With r2SCAN shifted to the HSE06 gap, we obtain for Ba2GaO5Y (P2_1/c) a direct-transition absorption onset at α = 1 × 10⁴ cm⁻¹ of 5.25 eV, a computed absorption threshold measured from the band-gap energy of 0.05 eV, a direct-transition absorption onset at α = 10 × 10⁴ cm⁻¹ of 6.15 eV, a direct absorption coefficient at 589 nm of 0.00 per μm and a maximum theoretical PV efficiency for a 0.5-micrometer-thick absorber (direct absorption only) of 0.0 %. With hybrid DFT (HSE06), we obtain for Cl2Co2O3Se (P2_1/m) a computed minimum direct band gap of 4.11 eV. Calculations on Y2Pt12Si7 (P-3) with DFT (r2SCAN) yield an average QTAIM atomic volume of Y of 14.1 Å^3, an average QTAIM atomic volume of Pt of 19.9 Å^3 and an average QTAIM atomic volume of Si of 9.4 Å^3. Calculations on F6K2Np (Immm) with DFT (r2SCAN) yield a volume of 16.9 Å^3/atom. Calculations on Cs2Li2NpTe4 (C2/m) with r2SCAN+rVV10 yield an average Bader charge of Cs of 0.76 e, an average Bader charge of Li of 0.87 e, an average Bader charge of Np of 1.73 e and an average Bader charge of Te of -1.25 e. Calculations on K3InNp2S6 (C2/m) with r2SCAN+rVV10 yield an average QTAIM atomic volume of K of 20.9 Å^3, an average QTAIM atomic volume of In of 16.1 Å^3, an average QTAIM atomic volume of Np of 21.3 Å^3 and an average QTAIM atomic volume of S of 32.0 Å^3. With r2SCAN+rVV10, we obtain for Pr2SnI2 (P-3m1) a formation enthalpy of -1.36 eV/atom. With r2SCAN+rVV10, we obtain for BCa2N (C2/m) a plasma energy ħω_p of 2.85 eV, an rms band velocity at the Fermi level of 4.66 ×10⁵ m/s, a product of resistivity and mean free path of 29.5 ×10⁻¹⁶ Ω m², a smallest intraband plasma frequency of 1.94 eV, a plasma frequency along the direction where it is highest of 3.34 eV and a resistivity scaling figure of merit ρλ for the best axis of 22.4 ×10⁻¹⁶ Ω m². Calculations on MgSr4Zn3 (Pmm2) with DFT (r2SCAN) yield a number of electrons in occupied 3d states per Zn atom of 10 and a DOS-weighted average of E − EF over occupied Zn 3d states of -7.29 eV. Calculations on F6GePt (C2/m) with r2SCAN+rVV10 yield a CB effective mass mn* within the layers of 2.3 m_0, an electron density-of-states effective mass of 7.8 m_0, an effective conduction band density of states (300 K) of 5.5e+20 cm^-3, a gap to the next-higher conduction band of 3.09 eV, an effective mass of a hole (m*h) of 13 m_0 and an effective mass of holes within the layers of 15 m_0. Calculations on LaNi6Ga4 (P-6m2) with DFT (r2SCAN) yield a main component Vzz of the EFG tensor at La of -3.36 ×10²¹ V/m², a η of the EFG at La of 0.00, a La NQCC (absolute value) of 16.7 MHz and a highest NQR transition frequency for La of 3.59 MHz. Calculations on Br4MnTl (P-1) with r2SCAN+U+rVV10 yield an electron effective mass at 2° from [1−10] of 0.48 m_0, an electron effective mass at 4° from [111] of 1.4 m_0 and an electron effective mass at 32° from [11−1] of 11 m_0.